{"formula": "Ba4CrCuF12", "sg": "C2/m", "xc": "PBEsol", "remark": "doubtful", "me* [mₑ]": 3.83}
{"formula": "YScS3", "sg": "Cmcm", "xc": "r2SCAN", "me* [mₑ]": 0.60}
{"formula": "RbAuS2", "sg": "P4/mbm", "xc": "PBEsol", "me* [mₑ]": 0.65}
{"formula": "BaAl4O7", "sg": "P63/m", "xc": "HISS", "me* [mₑ]": 0.52}
{"formula": "Ge2ZnO2Cl2", "sg": "P-1", "xc": "rev-vdW-DF2", "me* [mₑ]": 0.59}
{"formula": "CdS (cadmium(II) sulfide)", "sg": "Cm", "xc": "r2SCAN", "me* [mₑ]": 0.15, "expt.": "CdS (phase not stated): electron mass 0.21 m_e (weighted average over directions)"}
{"formula": "BaAgCuS2", "sg": "Cmme", "xc": "r2SCAN", "remark": "doubtful", "me* [mₑ]": 0.52}
{"formula": "Ca2Zn2S3O", "sg": "Pmm2", "xc": "WC", "me* [mₑ]": 0.27}
{"formula": "Mg2Zn8Se2TeS7", "sg": "Pm", "xc": "PBEsol", "me* [mₑ]": 0.15}
{"formula": "MgCdSSe", "sg": "Pm", "xc": "r2SCAN+SOC", "me* [mₑ]": 0.20}
{"formula": "Mg2Zn3S3Te2", "sg": "R3m", "xc": "PBEsol", "me* [mₑ]": 0.18}
{"formula": "Zn3SeTe2", "sg": "Cc", "xc": "PBEsol", "me* [mₑ]": 0.08}
{"formula": "YBiO2I2", "sg": "P4mm", "xc": "r2SCAN+D3(BJ)", "me* [mₑ]": 0.27}
{"formula": "ZrGeO4 (zirconium orthogermanate)", "sg": "I41/amd", "xc": "r2SCAN", "me* [mₑ]": 0.63}
{"formula": "BaSrHf2O6", "sg": "Pm", "xc": "SCAN", "me* [mₑ]": 0.54}
{"formula": "SrHOI", "sg": "P63mc", "xc": "PBEsol", "me* [mₑ]": 0.32}
{"formula": "MgVI4", "sg": "P2/m", "xc": "r2SCAN+D3(BJ)", "remark": "doubtful", "me* [mₑ]": 1.25}
{"formula": "Cs5F4Cl", "sg": "C2/m", "xc": "r2SCAN+SOC", "me* [mₑ]": 0.43}
{"formula": "SnHgS2", "sg": "R-3m", "xc": "r2SCAN", "me* [mₑ]": 0.27}
{"formula": "Tl2Cu2SnSe4", "sg": "Fmm2", "xc": "r2SCAN", "me* [mₑ]": 0.27}
{"formula": "Mg3CdAsSe2I", "sg": "P1", "xc": "PBEsol", "me* [mₑ]": 0.15}
{"formula": "InGa5P2As4", "sg": "Pm", "xc": "r2SCAN", "me* [mₑ]": 0.07}
{"formula": "Mo2S2SeTe", "sg": "Pm", "case": "nanosheet, layer count 3", "xc": "r2SCAN", "remark": "doubtful: the gap is so narrow that the bands may be inverted", "me* [mₑ]": 0.57}
{"formula": "Bi3SbTe6", "sg": "P21/m", "xc": "PBEsol", "me* [mₑ]": 0.13}